DFT results

Within DFT (r2SCAN), Fe_Si (site 4 of 4) in TiSiC2 (P3m1) (substitution level 1/12) is found to have a unit-cell parameter a of 3.195 Å, a c of 21.28 Å, a mean dopant–neighbour distance over the 4 closest atoms of 1.985 Å and a volumetric strain based on volume per atom of 0.436 %.
Within DFT-PBEsol, As_S in wurtzite CdS (substitution level 1/24) is found to have a unit-cell parameter a of 4.124 Å, a c of 6.740 Å, a mean dopant–neighbour distance over the 4 closest atoms of 2.565 Å and a volumetric strain based on volume per atom of 0.468 %.
ordered Sn0.5Ge0.5O2 (P-421m) was studied in DFT-PBE, where its unit-cell parameter a equals 4.660 Å, its c equals 6.163 Å, its mass density equals 6.337 g cm⁻³, its mean NN distance equals 1.946 Å and its closest atom–atom distance equals 1.922 Å.
ordered Sn0.5Si0.5SSe (C2) (+3% biaxial strain in the (001) plane, {110} in the parent tetragonal cell) was studied in DFT-PBEsol, where its unit-cell parameter a equals 8.034 Å, its lattice parameter b equals 9.732 Å and its c equals 5.696 Å.
ordered GaSe0.875S0.125 (P1) was studied in PBE+D3(BJ), where its unit-cell parameter a equals 3.754 Å, its lattice parameter b equals 6.493 Å and its c equals 16.24 Å.
Sb_Cd (next to 3 S and 1 Se) in ordered CdS0.5Se0.5 (P3m1) (5.56% Sb-doped) was studied in DFT-PBE, where its unit-cell parameter a equals 4.308 Å, its c equals 7.000 Å, its mean dopant–neighbour distance over the 4 closest atoms equals 2.786 Å and its volumetric strain based on volume per atom equals 1.546 %.
S_Cl in Cd2PCl (R3m) (ε_biaxial = +2.4%, strain plane (0001) in the ordered-cell basis, doping level 1/7) was studied in DFT-PBEsol, where its unit-cell parameter a equals 4.392 Å and its mean dopant–neighbour distance over the 4 closest atoms equals 2.564 Å.
Nb_Ta (3-fold site) in tantalum vanadium hydride TaVH (Cm) (12.5% Nb-doped) was studied in DFT-PBEsol, where its unit-cell parameter a equals 9.116 Å, its lattice parameter b equals 6.399 Å, its c equals 6.282 Å, its mean dopant–neighbour distance over the 3 closest atoms equals 2.051 Å and its volumetric strain based on volume per atom equals -0.061 %.
Cd2Hg3Se2Te3 (Cm) was studied in DFT-PBE, where its unit-cell parameter a equals 15.20 Å, its lattice parameter b equals 4.588 Å and its c equals 11.20 Å.
Within r2SCAN+D3(BJ), Si_P in TiPBr (P3m1) (substitution level 1/9) is found to have a unit-cell parameter a of 3.523 Å, a c of 6.070 Å, a mean dopant–neighbour distance over the 3 closest atoms of 2.528 Å and a volumetric strain based on volume per atom of -0.445 %.
Within DFT (r2SCAN), the Th-Cd-Cu compound Th8Cd3Cu (P422) is found to have a unit-cell parameter a of 7.818 Å and a c of 5.629 Å.
Within DFT-PBEsol, Ga_Si in 2H-SiC (-0.75% (0001) epitaxial strain, dopant fraction 1/18) is found to have a unit-cell parameter a of 3.052 Å, a c of 5.091 Å, a mean dopant–neighbour distance over the 4 closest atoms of 1.986 Å and a volumetric strain based on volume per atom of 0.702 %.